Simulation summary

| formula | case | theory | max. PKA displacement (E_PKA = 11.9 eV) [angstrom] | max. PKA displacement (E_PKA = 14.3 eV) [angstrom] | max. PKA displacement (E_PKA = 15.7 eV) [angstrom] |
|---|---|---|---|---|---|
| InGaZnO4 | recoiling O atom, layered, Ga/Zn-ordered structure, axes b < a < c, bonded to 3 In and 1 Zn, 182-atom cell at 0 K, kicked along [-0.74 1 -0.52], 51° from pointing at a bonded neighbour, on a line that passes 0.7 Å from the Ga atom 3.8 Å ahead | r2SCAN molecular dynamics | 2.49 | 2.68 | 2.74 |